| compound | space group | case | functional | remark | result |
|---|---|---|---|---|---|
| zinc-blende GaAs | - | chromium interstitial (Cr$_\text{i}$), RTA at 300 K, q = +1, S = 5/2, n$_{def}$ = 1×10²⁰ cm⁻³, without phonon–carrier scattering | PBEsol (partly with r2SCAN force constants) + T-matrix and Boltzmann transport | the same calculation in r2SCAN missed its lab check on dopants that give free carriers; the defect's scattering is probably a little low; leaves out scattering by the defect's spin or reorientation | phonon frequency at 50% cumulative lattice thermal conductivity 1.2 THz; phonon MFP at 50% thermal conductivity accumulation 230 nm |
| gas-phase dissociation MgCp(NHMe) → Mg(NHMe) + Cp | - | - | CCSD(T)//ωB97X-D3(BJ) | not checked against measurements | dissociation energy at 0 K 3.65 eV |
| reaction Ti(N(CH3)2)3(Cp)* + H* → Ti(N(CH3)2)3* + CpH* on Si-terminated TiSi(210) (axes b < c < a) | - | - | harmonic transition-state theory on r2SCAN+rVV10//rev-vdW-DF2 | the same calculation in rev-vdW-DF2 missed its lab check on barriers; the path may rise further; a lower path, on which other bonds change too, may exist; an H atom lies under the surface at this top, so a lower path may exist; only an estimate, as no saddle converged | log10 k$_{fwd}$ (s⁻¹ per site, unit coverages) at 200 °C 3.5; log10 k$_{fwd}$ (s⁻¹ per site, unit coverages) at 300 °C 5.4; log10 k$_{fwd}$ (s⁻¹ per site, unit coverages) at 400 °C 6.7; base-10 logarithm of the per-site reverse rate constant in s⁻¹ at 300 °C and unit coverages -0.3 |
| TiTaN$_{2}$ | I4$_{1}$/amd, no. 141 | migration of the vanadium interstitial, atomically ordered alloy | RPBE on r2SCAN geometries | not checked against measurements | E$_{m}$ (3D) 0.86 eV; dissolution energy of V at the rate-limiting saddle point (reference: bulk vanadium) 6.97 eV |
| one Ni adatom at the A step of Ti(0001), the step with a square microfacet | - | - | r2SCAN+rVV10 | - | E(step foot) − E(terrace) -0.851 eV |
| reaction Al(MeCp)(CH3)* → Al(MeCp)* + CH3* on Al-terminated D023-ZrAl3(110) | - | - | harmonic transition-state theory on optB88-vdW//rev-vdW-DF2 | the same calculation in rev-vdW-DF2 missed its lab check on barriers | lg(k$_{fwd}$/s⁻¹) at 200 °C 11.1; lg(k$_{fwd}$/s⁻¹) at 300 °C 11.3; lg(k$_{fwd}$/s⁻¹) at 400 °C 11.5; base-10 logarithm of the per-site reverse rate constant in s⁻¹ at 300 °C and unit coverages 10.3 |
| Ni$_{2}$Si | Pnma, no. 62 | gallium atom occupying a silicon lattice site (Ga$_\text{Si}$) | optB86b-vdW on r2SCAN geometries | not checked against measurements | defect formation energy of dissolved Ga, chemical potentials fixed by bulk Ga and bulk Si 0.43 eV |
| gaseous TiPhCl3 | - | name: trichloro(phenyl)titanium | G0W0@ωB97X-D3(BJ)//ωB97X-D3(BJ) | not checked against measurements | BE of occupied level 7 (levels counted from the highest, degeneracies grouped) 12.7 eV; BE of occupied level 8 (levels counted from the highest, degeneracies grouped) 13.0 eV; BE of occupied level 9 (levels counted from the highest, degeneracies grouped) 13.1 eV; BE of occupied level 10 (levels counted from the highest, degeneracies grouped) 13.4 eV; BE of occupied level 11 (levels counted from the highest, degeneracies grouped) 14.0 eV; BE of occupied level 12 (levels counted from the highest, degeneracies grouped) 15.0 eV |
| amorphous In-Ga oxide (In:Ga = 3:1) | - | O atom (bonded to 2 In and 1 Ga; 3.89 Å from the defect) at interstitial H (charge -1; as a hydroxyl; nearest metals In at 2.4 Å, Ga at 2.6 Å, In at 2.6 Å, In at 2.7 Å and In at 2.8 Å) | LAK on r2SCAN geometries | such values missed their lab check; a learned potential made the glass; it may ionize in a larger cell; metals trap two of the electrons, and in HSE06 such forms are almost never as stable as charge +1 | ¹⁷O quadrupolar coupling constant C_Q 3.51 MHz |
| ZrF$_{4}$* + SiH$_{3}$* → ZrF$_{3}$* + SiH$_{3}$F* over Si-terminated ZrSi$_{2}$(021), with the axes ordered c < a < b | - | - | optB88-vdW//rev-vdW-DF2 | the same calculation in rev-vdW-DF2 missed its lab check; the saddle is only one stage's, and another may be higher; DFT didn't follow the whole path | E$_{TS}$ − E$_{IS}$, with the reactants adsorbed separately as the initial state 1.40 eV |
| reaction Al(CH3CH(CH2)CH3)2(iPr-amd)* → Al(CH3CH(CH2)CH3)(iPr-amd)* + CH3CH(CH2)CH3* on Al-terminated Ni2Al3(10-11) | - | iPr-amd: N,N'-diisopropylacetamidinate | RPBE//rev-vdW-DF2 | the reactant is unbound in this method, so this means little | activation energy from the adsorbed reactant 0.73 eV |
| (101) surface of α-cristobalite SiO$_{2}$ with 4.9 Q³ silanols/nm² | - | band of the bend of OH bonded to Hf and Si (the lower in wavenumber of 2 such; one mode per cell) at the reacting site before the step Hf-O-H* + ZnEt2 → Hf-O-ZnEt* + C2H6 (earlier: HfCl4 binds at O-H and loses Cl as HCl, then H2O replaces the grafted group's Cl with OH, releasing HCl (three times)), A$_{cell}$ = 1.6 nm² | r2SCAN+rVV10 | less sure, as it couples to atoms that were held | assigned motion's contribution to the vibrational band 63 % |
| sphalerite-type Zn$_{0.67}$Mg$_{0.33}$O with Sc occupying 12.5% of the cation sublattice and compensating vacancies occupying 6.25% of it | - | fully relaxed Zn$_{23}$Mg$_{16}$Sc$_{6}$O$_{48}$ supercell, one special quasi-random structure | HSE06 on r2SCAN+rVV10 geometries | this method missed its lab check | computed E$_{g}$ (counting any defect levels) 3.26 eV |
| 2H-WSe2 (P63/mmc) with Te on 1% of the Se sites (3.2×10²⁰ cm⁻³) | - | bulk layered crystal, periodic array of neutral dopants, at the undoped r2SCAN+rVV10 lattice, no spin-orbit coupling | LAK on r2SCAN+rVV10 geometries | not checked against measurements | electron–dopant coupling strength (RMS matrix element × cell volume, Δk = 0.76 Å⁻¹, 0.01 eV from the CB edge) 7 eV Å³ |
| 4H-SiC | P63mc | O on C's site next to Sc on Si's site, on the hexagonal site of C and the quasi-cubic site of Si, net spin 1 μB at charge 0 and 0 μB at charge -1 | HISS | such barriers missed their lab check, and real ones can be far lower | electron capture barrier E$_{b}$ (classical, CCD, initial charge state q = 0) 0.00 eV; Marcus barrier height for electron trapping at the defect with charge 0 0.00 eV; E$_{b}$ (Marcus), hole capture, q = -1 1.95 eV |
| alpha-GaN | - | niobium atom occupying a gallium lattice site (Nb$_\text{Ga}$), charge 0, spin 1, about C3v symmetry, nucleus: N with 4 Ga at 1.94 to 1.96 Å, 5.07 Å from the atom with the most spin, mean of 3 alike | HSE06 | - | ¹⁴N principal hyperfine coupling constant (smallest in magnitude) 0.95 MHz; ¹⁴N principal hyperfine coupling constant (middle by magnitude) 0.96 MHz; A(¹⁴N) principal value (largest in magnitude) 1.26 MHz; core contribution to A$_{iso}$(¹⁴N) -0.04 MHz |
| gas-phase ligand transfer SiH$_{2}$F$_{2}$ + SiH$_{4}$ → SiH$_{3}$F + SiH$_{3}$F | - | - | ωB97X-D3(BJ) | - | reaction entropy ΔS$_{r}$ (298 K, 1 bar) 9.8 J/(mol K); reaction zero-point energy change ΔE$_{ZPE}$ 1.7 kJ mol⁻¹ |
| amorphous Ta$_{2}$O$_{5}$ with a surface OH density of 4.7 nm⁻² | - | reacted HCl (split into Cl (on Ta) and H (on O)), adsorbed at an areal density of 0.79/nm² | r2SCAN on r2SCAN+rVV10 geometries | one small patch, and a learned potential made the glass; the surface is metastable, as it has a lower form; other products may be lower | vacuum level with the adsorbate relative to that of the adsorbate-free surface 0.45 eV |
| Ta2AlC | P63/mmc | Hf migration by the vacancy mechanism, starting from Hf on Al's site and a vacancy of Al, whose lowest pair has Hf moved to Ta's site | optB86b-vdW on r2SCAN geometries | not checked against measurements; the host rearranges differently round the pair and the lone vacancy | impurity–vacancy binding energy (positive if attractive) 0.16 eV |
| adsorbate-free Rh(111) surface | - | ordered monolayer of the phosphonic acid C8H19O3P (R-PO(OH)2 → RPO3* + H2, R = octyl), coverage 4.02 molecules nm⁻², 1 per surface cell | rev-vdW-DF2 | this kind of calculation missed its lab check; such changes were mostly too negative | ΔWF upon coating -1.07 eV |
| amorphous In-Ga-Zn oxide (In:Ga:Zn = 3:1:1) | - | In atom (bonded to 5 O; 3.85 Å from the defect) at an O vacancy with one H 2.7 Å away (charge -1; as H on metal; the missing O was bonded to 2 In and 1 Ga; the metals nearest to the vacant site are In at 1.5 Å, Ga at 1.7 Å, In at 2.9 Å, Zn at 3.2 Å and In at 3.3 Å) | LAK on r2SCAN geometries | such values missed their lab check, which had only other elements; a learned potential made the glass; metals trap two of the electrons, and in HSE06 such forms are almost never as stable as charge +1; includes a lasting rearrangement of the glass | indium-115 quadrupolar coupling C_Q 317 MHz |
| Al7BN8 | Cm | Pb on Al's site, an ordered alloy, on the 4b site with 4 N neighbours at a mean 1.90 Å, in the growth that favours it most, with chemical potentials relative to the elements of 0 eV for Pb and -2.23 eV for Al | r2SCAN with HSE06 band edges | the host itself is unstable; the chemical potentials are unsure; an unsure finite-size correction; not checked against measurements | formation energy in the -4 charge state with the Fermi level at the valence band maximum 24.25 eV |
| bixbyite In2O3 | Ia-3 | Pd on In's site, on the In site with 6 O neighbours at a mean 2.18 Å, net spin 0 μB at charge +1 and 1 μB at charge 0 | HSE06 | the host also self-traps holes; from an extrapolated curve; such barriers missed their lab check, and real ones can be far lower | E$_{b}$ (Marcus), hole capture, q = 0 0.24 eV |
| glassy Ga$_{2}$O$_{3}$ | - | reaction Ga-O + HF → Ga-F + H-O of one molecule with one Ga-O bond, attack on the Ga of an GaO4 unit at one 1.84 Å bond chosen for a low saddle point, leaving O shared by 3 Ga at 94° and 118° to that bond | r2SCAN on r2SCAN+rVV10 geometries | barely checked against measurements; a learned potential made the glass; probably about 0.2 eV too low, to judge by coupled cluster on molecules; the search is unsure in glasses with a metal; the attacked bond doesn't fully break | barrier height ΔE‡ relative to the infinitely separated molecule and glass -0.19 eV; E$_{TS}$ − E(lowest state of the molecule beside the bond) 0.12 eV |